Calculated properties

crystal & space group & case & method & result \\
\hline
GdH3 & P63/mmc & - & OFR2 & DOS near EF (about ±0.4 eV) 0.034 states/eV per atom; spin polarization around the Fermi energy 34.29 %; maximum local spin moment 6.666 Bohr magnetons \\
cubic LiIr₂Si & Fm3̄m, no. 225 & - & r2SCAN+rVV10 & DOS near EF (about ±0.4 eV) 0.266 states/eV per atom \\
La2Au2AlInGa4 & Pmm2 & 1 + 1 superlattice & SCAN+rVV10 & DOS near EF (about ±0.4 eV) 0.273 states/eV per atom \\
AgInSeTe & R3m & - & DFT (r2SCAN) & DOS near EF (about ±0.4 eV) 0.255 states/eV per atom \\
3R-NbSe₂ & R3m, no. 160 & - & r2SCAN+rVV10 & DOS near EF (about ±0.4 eV) 0.712 states/eV per atom \\
cubic PtSe₂ & Pa3̄, no. 205 & - & WC & DOS near EF (about ±0.4 eV) 0.592 states/eV per atom \\
tetragonal Ti₂TaMoCu₂ & P4mm, no. 99 & superlattice, 1/1 stacking & hybrid DFT (HSE06) & DOS near EF (about ±0.4 eV) 0.582 states/eV per atom \\
monoclinic Zr₈TeSe₂S & Cm, no. 8 & superlattice, 1/1 stacking & r2SCAN+SOC & DOS near EF (about ±0.4 eV) 0.525 states/eV per atom \\
monoclinic Sr₂Ca₂NiCo₃ & Pm, no. 6 & superlattice, 2/2 stacking & BEEF-vdW & DOS near EF (about ±0.4 eV) 0.986 states/eV per atom; spin polarization around the Fermi energy -46.24 %; maximum local spin moment 1.039 Bohr magnetons \\
tetragonal YbNi₂As₂ & I4/mmm, no. 139 & - & MS-B86bl & DOS near EF (about ±0.4 eV) 0.547 states/eV per atom \\
monoclinic CrIrNi & P2₁/m, no. 11 & - & MVS & DOS near EF (about ±0.4 eV) 0.875 states/eV per atom \\
cubic Hf₂C & Fd3̄m, no. 227 & - & DFT (PBEsol) & DOS near EF (about ±0.4 eV) 0.382 states/eV per atom \\
orthorhombic CoSi & Pnma, no. 62 & - & SCAN & DOS near EF (about ±0.4 eV) 0.459 states/eV per atom \\
orthorhombic CdHgO₂ & Pmma, no. 51 & superlattice, 1/1 stacking & PBEsol+D3 & DOS near EF (about ±0.4 eV) 0.176 states/eV per atom \\
SnSb & Pmna & 4 + 4 superlattice & DFT (PBEsol) & DOS near EF (about ±0.4 eV) 0.483 states/eV per atom \\
PdRhAl4 & P4/nmm & 2 + 2 superlattice & TASK & DOS near EF (about ±0.4 eV) 0.370 states/eV per atom \\
monoclinic IrRhSi₂ & P2₁/m, no. 11 & superlattice, 1/1 stacking & SCAN & DOS near EF (about ±0.4 eV) 0.320 states/eV per atom \\
trigonal TaSeS & P3m1, no. 156 & superlattice, 3/3 stacking & r2SCAN+D3(BJ) & DOS near EF (about ±0.4 eV) 0.475 states/eV per atom \\
tetragonal Sc₂Ag₂Cu₂InGa & P4̄m2, no. 115 & superlattice, 1/1 stacking & DFT (PBEsol) & DOS near EF (about ±0.4 eV) 0.376 states/eV per atom; Voigt–Reuss–Hill shear modulus 33.92 GPa; Young's modulus (Voigt–Reuss–Hill average) 92.15 GPa; Poisson's ratio (Voigt–Reuss–Hill average) 0.358; vL (polycrystal) 4.447 km s⁻¹; shear sound speed (polycrystalline) 2.090 km s⁻¹ \\
orthorhombic Y₂Ir₂Zn & Immm, no. 71 & - & DFT (PBEsol) & DOS near EF (about ±0.4 eV) 0.524 states/eV per atom \\
Zn4Ga2MgAl & C2/m & 1 + 1 superlattice & hybrid DFT (HSE06) & DOS near EF (about ±0.4 eV) 0.261 states/eV per atom \\
orthorhombic Mg₂TiVIr₂Zn₂ & Pmn2₁, no. 31 & superlattice, 2/2 stacking & DFT (PBEsol) & DOS near EF (about ±0.4 eV) 0.609 states/eV per atom \\
rhombohedral CrMoGe₂O₄ & R3̄m, no. 166 & superlattice, 1/1 stacking & DFT (r2SCAN) & DOS near EF (about ±0.4 eV) 0.244 states/eV per atom; spin polarization around the Fermi energy 1.72 %; maximum local spin moment 2.846 Bohr magnetons \\
SrCaPt4Sb4 & P4mm & 1 + 1 superlattice & DFT (r2SCAN) & DOS near EF (about ±0.4 eV) 0.450 states/eV per atom \\